DFT results

AlCl3/Si(100)-(2×1)-Br (one Br bonded to each dimer atom), non-dissociative adsorption, θ = 0.85 nm⁻²; r²SCAN+rVV10; shortest bond from adsorbate Al to surface Br: 2.71 Å; largest change in Al-Cl bond length on adsorption: 0.030 Å